First-principles data

Within r2SCAN, LiMnPdSi in F-43m is found to have a theoretical energy band gap of 0.00 eV. Within HSE06, Zn2Mg3CaP4 in #164 is found to have a theoretical energy band gap of 1.41 eV. FeLaCaO4 in #129 was studied in r2SCAN+U+rVV10, where its theoretical energy band gap equals 2.66 eV. YBiTeSe2 in R3m was studied in r2SCAN+rVV10, where its theoretical energy band gap equals 1.25 eV. AgRuF7 in C2/c was studied in r2SCAN+rVV10, where its theoretical energy band gap equals 0.83 eV. TaOIBr in #12 was studied in DD-r2SCANH with spin-orbit coupling, where its theoretical energy band gap equals 2.17 eV. Within r2SCANh, CoTiHfH4 in #160 is found to have a theoretical energy band gap of 0.64 eV. Ac2MgTiO6 in R-3 was studied in HSE06, where its theoretical energy band gap equals 4.91 eV.